{"compound": "Sc2GaAl3N6", "space_group": "C2/m", "method": "PET-OMat-S (machine-learned potential)", "polycrystalline shear modulus in the Voigt-Reuss-Hill approximation [GPa]": 148.9, "E_Hill [GPa]": 364.1, "ν_VRH": 0.223, "aggregate compressional wave velocity VP [km s⁻¹]": 9.562, "shear sound speed (polycrystalline) [km s⁻¹]": 5.712, "Debye temperature from elastic constants [K]": 878.2}
{"compound": "Ba3HfTi2O9", "space_group": "Amm2", "method": "SevenNet-l3i5+D3(BJ) (machine-learned potential)", "polycrystalline shear modulus in the Voigt-Reuss-Hill approximation [GPa]": 81.78, "E_Hill [GPa]": 202.3, "ν_VRH": 0.237, "aggregate compressional wave velocity VP [km s⁻¹]": 5.956, "shear sound speed (polycrystalline) [km s⁻¹]": 3.498, "Debye temperature from elastic constants [K]": 481.9}
{"compound": "LaOF", "space_group": "F-43m", "method": "PET-OMAD-S+D3(BJ) (machine-learned potential)", "polycrystalline shear modulus in the Voigt-Reuss-Hill approximation [GPa]": 161.3, "E_Hill [GPa]": 387.8, "ΔE (vs. R-3m phase) [meV per atom]": 32.33, "ν_VRH": 0.202, "aggregate compressional wave velocity VP [km s⁻¹]": 8.416, "shear sound speed (polycrystalline) [km s⁻¹]": 5.145}
{"compound": "MgHfAgTl", "space_group": "F-43m", "method": "PET-OMat-S (machine-learned potential)", "polycrystalline shear modulus in the Voigt-Reuss-Hill approximation [GPa]": 20.96, "E_Hill [GPa]": 57.51, "C11 [GPa]": 88.06, "C12 [GPa]": 68.11, "C44 [GPa]": 34.28, "ν_VRH": 0.372}